Calculated properties

DFT-LDA predicts that Zr on the Ti site (ZrTi) in L12 TiPt$_3$ in Pm$\bar{3}$m, no. 221 (25% Zr-doped) has an electronic density of states near the Fermi level (within about 0.4 eV) of 0.649 states/eV per atom.